{"compound": "ZnInGaO4", "space_group": "R3m", "system": "P on In's site", "method": "r²SCAN", "QTAIM charge of the P atom with the defect in the +2 charge state [e]": 3.57}
{"compound": "β-silicon nitride", "space_group": "#176", "system": "oxygen incorporated on the nitrogen sublattice (ON), N site type: 3 × Si at mean 1.73 Å, spin polarization 1 μB at q = 0 and 0 μB at q = -1", "method": "HSE06 + one-dimensional multiphonon theory", "remark": "one charge is never the lowest (negative U); other routes probably dominate; such values missed their lab check badly, and real capture can be far faster", "hole-capture cross section of the -1 charge state at 300 K, direct multiphonon process [cm²]": 2e-23, "hole-capture cross section of the -1 charge state at 150 K, direct multiphonon process [cm²]": 7.7e-24, "hole-capture cross section of the -1 charge state at 450 K, direct multiphonon process [cm²]": 1.2e-22, "nonradiative hole capture coefficient at 300 K, direct multiphonon emission, for a centre initially in charge state -1 [cm³/s]": 2.4e-16, "activation energy of the hole capture cross section near 300 K for charge state -1 [eV]": 0.08}
{"compound": "normal spinel magnesium aluminate", "system": "sodium incorporated on the aluminum sublattice (NaAl)", "method": "DD-RSH-CAM", "d_NN(Na–O) at q = +2 [Å]": 2.09, "Na off-site displacement, q = +2 [Å]": 0.00, "d_NN(Na–O) at q = 0 [Å]": 2.15, "Na off-site displacement, q = 0 [Å]": 0.00, "d_NN(Na–O) at q = -1 [Å]": 2.14, "Na off-site displacement, q = -1 [Å]": 0.06}
{"compound": "C₂H₂ adsorbed on the Si/Ti-terminated Ti₅Si₃(0001) surface", "method": "detailed balance with unit sticking on RPBE//rev-vdW-DF2", "remark": "the same calculation in rev-vdW-DF2 missed its lab check on binding energies; its magnetic state may differ from rev-vdW-DF2's; the program warned about an electronic state", "log10(k_des/s⁻¹) at 200 °C": -19.6, "log10(k_des/s⁻¹) at 300 °C": -13.2, "log10(k_des/s⁻¹) at 400 °C": -8.7}
{"compound": "the gas-phase dissociative electron attachment e⁻ + IF6 → IF5 + F⁻", "method": "CCSD(T)//ωB97X-D3(BJ)", "remark": "not checked against measurements", "0 K thermochemical limit for the reaction [eV]": -2.48}
{"compound": "the gas-phase reaction [Be(OEt)2]2 → 2 Be(OEt)2", "method": "a collision-limit estimate on ωB97M-V//PBE0-D3(BJ)", "remark": "not checked against measurements", "maximum possible log10 k∞ at 200 °C, k∞ in s⁻¹": -4.9, "maximum possible log10 k∞ at 300 °C, k∞ in s⁻¹": -0.4, "maximum possible log10 k∞ at 400 °C, k∞ in s⁻¹": 2.8}
{"compound": "reaction Al(iPr-amd)* → Al* + iPr-amd* on Cu(111)", "system": "iPr-amd: N,N'-diisopropylacetamidinate", "method": "rev-vdW-DF2", "stretched Al-N bond length in the TS geometry (bond breaking) [Å]": 3.69, "magnitude of the imaginary frequency at the transition state in the rigid-slab approximation [cm^-1]": 42, "Bader charge on the adsorbate in the transition state (net) [e]": 0.26, "ΔZPE‡ (forward) [eV]": -0.03}
{"compound": "AlMe2Cl adsorbed on amorphous SiO2 with 4.1 F per nm²", "system": "molecular adsorbate, areal density 0.69 nm⁻²", "method": "ωB97M-V//r²SCAN+rVV10", "remark": "not checked against measurements; one small patch, and a learned potential made the glass; counts from the monomer, though the vapour can be largely dimers; the surface is metastable, as it has a lower form; at best metastable, as a reacted form is lower in r2SCAN+rVV10", "adsorption energy (negative if bound) [eV]": -0.73}
{"compound": "hydroxylated bixbyite In2O3(111), with 3.4 bridging OH per nm²", "system": "surface In atom (bonded to 5 O, and to O of the adsorbate; 1.7 Å below the adsorbate-free surface's top heavy atom; one of 3 alike) beside the adsorbed product of the step OH* + MeSO3H → O3SMe* + H2O, coverage 0.56 per nm²", "method": "HSE06 ΔSCF on r²SCAN+rVV10 geometries", "remark": "its lab check passed, but had no case like this; its calibration, in a metal, may not carry over; the product may have lower forms", "In 3d5/2 BE (vs. E_vac of the adsorbate-free surface, one-point calibration to experiment) [eV]": 448.64}
{"compound": "the reaction CFO* → CO* + F* on W(110)", "method": "harmonic transition-state theory on optB88-vdW//rev-vdW-DF2", "remark": "the same calculation in rev-vdW-DF2 missed its lab check on barriers", "log10 of the rate constant of the forward reaction in s⁻¹ at 200 °C": 10.4, "log10 of the rate constant of the forward reaction in s⁻¹ at 300 °C": 10.8, "log10 of the rate constant of the forward reaction in s⁻¹ at 400 °C": 11.2, "log10 of the reverse rate constant in s⁻¹ at 300 °C, per site at unit coverages": -1.1}
{"compound": "reaction WO₂H₂(g) + e⁻ → W(O)H₂⁻(g) + O(g)", "method": "ωB97M-V//ωB97X-D3(BJ)", "remark": "not checked against measurements; a ground state's spin is unsure", "0 K thermochemical limit for the reaction [eV]": 5.98}
{"compound": "wurtzite cadmium sulfide", "space_group": "#186", "system": "interstitial ruthenium atom (Ruᵢ)", "method": "HSE06", "remark": "a lower state may be missing; a charge may not be stable; this method missed its lab check", "highest stable charge state [e]": 3}
{"compound": "amorphous In-Zn-O with In:Zn = 1:1", "system": "O atom (bonded to 4 In; 3.69 Å from the defect) at an O vacancy holding two H (charge 0; as two H on metals; the missing O was bonded to 3 In and 1 Zn; nearest metals Zn at 1.9 Å, In at 2.1 Å, In at 2.2 Å, In at 2.7 Å and Zn at 3.2 Å)", "method": "r²SCAN", "remark": "not checked against measurements; a learned potential made the glass; with the core hole its sign may differ", "initial-state O 1s binding energy relative to the average for oxygen in the defect-free film [eV]": -0.08, "ΔE_B(O 1s, initial state) with respect to the same site in the defect-free cell [eV]": 0.01}
{"compound": "isolated system of one neutral scandium atom and one neutral iron atom", "system": "lowest-energy electronic solution found, head-on encounter, energy as E_CM", "method": "scalar-relativistic r²SCAN", "remark": "not checked against measurements", "closest-approach distance at 1 eV [Å]": 1.441, "closest-approach distance at 3 eV [Å]": 1.373, "closest-approach distance at 10 eV [Å]": 1.251, "closest-approach distance at 30 eV [Å]": 1.093, "closest-approach distance at 100 eV [Å]": 0.879, "closest-approach distance at 300 eV [Å]": 0.689}
{"compound": "amorphous 2:1:3 indium-gallium-zinc oxide", "system": "O atom (bonded to 1 In and 3 Zn; 3.37 Å from the defect) at an O vacancy (charge 0; the missing O was bonded to 2 In and 2 Zn; nearest metals Zn at 1.6 Å, In at 1.7 Å, In at 2.4 Å, Zn at 2.4 Å and Zn at 3.7 Å)", "method": "HSE06 on r²SCAN geometries", "remark": "such values missed their lab check; a learned potential made the glass", "¹⁷O NMR quadrupolar coupling parameter C_Q [MHz]": -2.69}
{"compound": "cyclo-CCCH(O)CHCHCH adsorption structure on Ru(101̄5)", "method": "rev-vdW-DF2", "remark": "this method missed its lab check", "ΔE_form with H₂O, CH₄ and H₂ gases as the energy reference [eV]": 5.26}